Calculated properties

At the PBEsol + Landauer transport level, Ti at the Σ13 (431)[-111] symmetric tilt grain boundary in bcc Mo (substituting for Mo, 3.95 solute atoms per nm²) (remark: the same calculation in r2SCAN missed its lab check on pure metals' clean boundaries; the solute hardly binds there; the solute's site lies off the boundary plane; may not be converged) shows an excess specific resistance relative to the clean boundary of 0.029 fΩ m², an areal resistance of 0.799 fΩ m², a mean electron reflection probability of 49.5 % and an area-normalized Landauer conductance of 0.6189 ×10¹⁵ S/m².